Simulation summary

ωB97X-D3(BJ) run on gaseous HfFCl⁻, doublet, anion of: chlorofluorohafnium finished: Hf–F distance = 1.960 Å, Hf–Cl distance = 2.449 Å, Cl–Hf–F angle = 180 °
ωB97X-D3(BJ) run on gaseous HfF2(OH), name: difluoro(hydroxo)hafnium finished: distance from the hafnium centre to a ligand fluorine atom = 1.920 Å, Hf–O distance = 1.914 Å, ∠F–Hf–F = 119 °, F–Hf–O angle = 120 °
PBE0-D3(BJ) run on gaseous HfFCl3 finished: distance from the central Hf to the ligand F atom = 1.871 Å, distance from the central Hf to the ligand Cl atom = 2.309 Å, intrinsic atomic orbital (IAO) charge of the central Hf atom = 1.43 e, net atomic charge of the central hafnium atom by Bader partitioning = 2.53 e
PBE0-D3(BJ) run on gaseous HfF(OMe)3 finished: distance from the central Hf to the ligand F atom = 1.920 Å, distance from the central Hf to the ligand O atom = 1.906 Å, intrinsic atomic orbital (IAO) charge of the central Hf atom = 1.67 e, net atomic charge of the central hafnium atom by Bader partitioning = 2.71 e
ωB97X-D3(BJ) run on the transition state of the gas-phase ligand exchange HfF4 + SiH2Cl2 → HfHF3 + SiHCl2F, singlet path, step 1 of 2 finished: Hf-F bond length (bond that breaks during the reaction) = 2.21 Å, MBO of the Hf–F bond that breaks in the reaction = 0.34, Si-H bond length (bond that breaks during the reaction) = 1.61 Å, MBO of the Si–H bond that breaks in the reaction = 0.62, hafnium–hydrogen distance for the bond that the reaction forms = 2.08 Å, MBO of the Hf–H bond that forms in the reaction = 0.31
ωB97X-D3(BJ) run on ligand-exchange pathway from HfF₄ + BH₃ to HfHF₃ + BH₂F in the gas phase finished: length of the first reactant's hafnium–fluorine bond undergoing reaction = 1.90 Å, Mayer bond order (MBO) of the reactive Hf–F bond in the first reactant = 0.98, Hirshfeld charge q_Hf in reactant 1 = 1.07 e, B–H interatomic distance for the bond undergoing reaction in the second reactant = 1.20 Å, Mayer bond order of the second reactant's reacting boron–hydrogen bond = 0.98, net atomic charge of B in the second reactant from Hirshfeld analysis = 0.18 e